Computed values

Task: estimate the r²SCAN result for Pt<sub>2</sub>ZrIn [Fm-3m, #225].
Answer: elastic modulus c<sub>11</sub> 185 GPa, elastic modulus c<sub>12</sub> 169 GPa and elastic modulus c<sub>44</sub> 46.0 GPa

Task: estimate the r²SCAN result for Zr<sub>2</sub>ZnSi<sub>2</sub> [C2/m, #12].
Answer: unscreened free-carrier plasma energy ħω_p 2.20 eV, smallest eigenvalue of the unscreened plasma frequency tensor 1.94 eV, first (lowest) plasmon energy 17.42 eV, solar absorptance of an opaque sample 46 %, T<sub>vis</sub> of a 10 nm film 23 % and spectral width of the indefinite-permittivity range 0.00 eV